Computed values

DFT-HSE06 predicts that an isolated sheet of HfZrTi2Se8 (+0.5% in-plane uniaxial strain perpendicular to the shortest lattice vector) has a transverse in-plane strain ε_trans of -0.098 %.